Computed values

V3CuO8 (Cm, no. 8) | r2SCAN | Cu 3d contribution to N(EF) in states per eV per Cu atom: 2.06 | V 3d contribution to N(EF) in states per eV per V atom: 0.42 | O 2p contribution to N(EF) in states per eV per O atom: 0.096
C12H10Cl3P (C2/c, no. 15) | r²SCAN+rVV10 shifted to the HSE06 gap | long-wavelength refractive index: 1.85 | optical dielectric constant: 3.42 | n at 589 nm: 1.90 | long-wavelength Δn: 0.154 | birefringence at 589 nm: 0.177 | νd: 23
ZnPdYLa (Amm2, no. 38) | r2SCAN | maximum ρλ over the transport axes: 19.0 ×10⁻¹⁶ Ω m²
PdIrCo (Pmmn, no. 59) | r2SCAN | bare intraband plasma frequency ħω_p: 5.01 eV | lowest principal unscreened plasma frequency: 4.34 eV | −Re(ε)/Im(ε) at a wavelength of 633 nm: 0.52 | opaque-surface solar absorptance α_sol: 27 % | fraction of daylight transmitted by a 10-nm-thick film: 13 % | hyperbolic window width: 0.00 eV
AuSc2YC (P4/mmm, no. 123) | r2SCAN | maximum ρλ over the transport axes: 40.3 ×10⁻¹⁶ Ω m²
PdCuAu6 (P4/mmm) | r2SCAN | cell volume per atom: 16.5 Å3/atom
GaInPt (Pnma, no. 62) | r2SCAN | principal EFG component Vzz at the In site: -2.81 ×10²¹ V/m² | In-site field-gradient asymmetry parameter: 0.18 | In quadrupolar coupling constant CQ (absolute value): 52.5 MHz | highest In NQR frequency: 8.73 MHz | principal EFG component Vzz at the Ga site: 2.24 ×10²¹ V/m² | Ga-site field-gradient asymmetry parameter: 0.03
Ta4InBi3O16 (P1, no. 1) | r²SCAN+SOC | valence-band spin-splitting energy: 6 meV | k-linear spin-splitting coefficient of the valence band: 0.07 eV Å | conduction-band spin splitting Δc: 210 meV
Ga2EuAs2O7 (R32, no. 155) | HSE06 | calculated lowest direct bandgap: 2.71 eV
OsSr3K3O8 (R-3m, no. 166) | r2SCAN | nearest-neighbour Os–O distance: 1.91 Å | nearest-neighbour Sr–O distance: 2.41 Å | nearest-neighbour K–O distance: 2.75 Å
Zn3(HPO4)(SeO3)2·H2O (P-1, no. 2) | r2SCAN | single-crystal elastic constant C44: 25.5 GPa | single-crystal elastic constant C55: 25.9 GPa | single-crystal elastic constant C66: 32.0 GPa | single-crystal elastic constant C14: -1.5 GPa | single-crystal elastic constant C15: -2.5 GPa | single-crystal elastic constant C16: 2.2 GPa
Zr3MnK2S8 (R3m, no. 160) | r²SCAN+rVV10 | Zr quadrupolar coupling constant CQ (absolute value): 9.70 MHz | highest Zr NQR frequency: 2.91 MHz
SnInSr (P-6m2, no. 187) | r2SCAN | per-atom electron population of the occupied In(5s) states: 1.2 | centre of gravity of the occupied In 5s states with respect to the Fermi energy: -6.51 eV | per-atom electron population of the occupied In(5p) states: 2.5 | centre of gravity of the occupied In 5p states with respect to the Fermi energy: -2.90 eV | per-atom electron population of the occupied Sn(5s) states: 1.3 | centre of gravity of the occupied Sn 5s states with respect to the Fermi energy: -8.05 eV
In3Ni2Zr3 (P-62m, no. 189) | r2SCAN | volume-normalized absorption cross section of a small nanosphere in water (400–700 nm): 14 μm²/μm³ | volume-normalized absorption cross section of a small nanosphere in water (700–1350 nm): 3.8 μm²/μm³
K6Si2O7 (P2_1/c, no. 14) | r2SCAN | single-crystal elastic constant C11: 72.3 GPa | single-crystal elastic constant C12: 32.4 GPa | single-crystal elastic constant C13: 29.9 GPa | single-crystal elastic constant C22: 86.7 GPa | single-crystal elastic constant C23: 34.5 GPa | single-crystal elastic constant C33: 64.7 GPa
ZnAg2Y8 (C2/m, no. 12) | r2SCAN | single-crystal elastic constant C46: 0.0 GPa
ZnNi6Mo (Pmm2, no. 25) | r2SCAN | Mo 4d contribution to N(EF) in states per eV per Mo atom: 1.16 | Ni 3d contribution to N(EF) in states per eV per Ni atom: 0.65 | Zn 3d contribution to N(EF) in states per eV per Zn atom: 0.019
AuNa5Sb2 (R-3m, no. 166) | r²SCAN+rVV10 | density of states effective mass for electrons: 1.6 m0 | Nc at 300 K: 4.9e+19 cm^-3 | energy separation to the next conduction band: 1.55 eV | valence-band hole effective mass: 0.71 m0 | valence-band density-of-states effective mass: 2.1 m0 | NV (300 K): 7.5e+19 cm^-3
AlLa2SrO (P4/mmm, no. 123) | r²SCAN+rVV10 | ⟨q_Bader⟩(Sr): 1.20 e | ⟨q_Bader⟩(La): 1.12 e | ⟨q_Bader⟩(Al): -1.95 e | ⟨q_Bader⟩(O): -1.48 e
Zr4CTe5 (C2/m, no. 12) | r²SCAN+rVV10 | dip position in the reflection spectrum: 420 nm | minimum reflectance of the dip: 35 %
MgPtCm2O6 (P21/c) | r2SCAN | nearest-neighbour Pt–O distance: 2.02 Å | nearest-neighbour Mg–O distance: 2.05 Å | minimum Cm–O interatomic distance: 2.32 Å
ZnPd3Ba2Ge4 (P-4m2, no. 115) | r2SCAN | N(EF): 0.49 per eV per atom
Y8SiTe3Se3 (R-3m, no. 166) | r²SCAN+rVV10 | ⟨q_Bader⟩(Y): 1.54 e | ⟨q_Bader⟩(Si): -2.28 e | ⟨q_Bader⟩(Te): -1.58 e | ⟨q_Bader⟩(Se): -1.78 e
AuCuTa2 (P4mm, no. 99) | r2SCAN | real dielectric function ε1(633 nm): -2.3 | imaginary part of the dielectric constant at a wavelength of 633 nm: 25
Ru5V2TiB2 (P4/mbm, no. 127) | r2SCAN | N(EF): 0.24 per eV per atom
Mg3La5 (P4/mmm, no. 123) | r2SCAN | maximum ρλ over the transport axes: 58.0 ×10⁻¹⁶ Ω m² | current spin polarisation P: 26 %
FeNp (Fd-3m, no. 227) | r2SCAN | Np 6d contribution to N(EF) in states per eV per Np atom: 0.097 | Np 5f contribution to N(EF) in states per eV per Np atom: 1.04 | Fe 3d contribution to N(EF) in states per eV per Fe atom: 0.34
Nb2SnF11 (Ibam, no. 72) | r2SCAN | N(EF): 0.10 per eV per atom
Pb3Rb2Br8 (C2/m, no. 12) | HSE06 | calculated lowest direct bandgap: 3.96 eV | bandgap calculated with spin–orbit coupling (SOC): 3.38 eV | calculated SOC-corrected minimum direct gap: 3.45 eV
Mg3PbCs4F12 (R-3m, no. 166) | r2SCAN | ⟨V_Bader⟩(Cs): 33.5 Å³ | ⟨V_Bader⟩(Pb): 20.6 Å³ | ⟨V_Bader⟩(Mg): 4.5 Å³ | ⟨V_Bader⟩(F): 15.7 Å³
SnPt2Ba2 (Immm, no. 71) | r2SCAN | real dielectric function ε1(633 nm): 1.2 | imaginary part of the dielectric constant at a wavelength of 633 nm: 17
Au2Pd5Ta (I4/mmm, no. 139) | r2SCAN | N(EF) with SOC: 0.37 per eV per atom